Calculated properties

compound  case  theory  remark  ¹¹B isotropic HFCC [MHz]  b(¹¹B) (A∥ = a + 2b) [MHz]
h-boron nitride  Be$_{\mathrm{B}}$-V$_{\mathrm{B}}$ associate, at the measured lattice, charge -1, spin 1/2, about C1 symmetry, nucleus: B with 3 N at 1.39 to 1.45 Å, 1.39 Å from the atom with the most spin  r²SCAN on HSE06 geometries  in a test radical the isotropic part was over 25% off the all-electron value  -19.1  6.67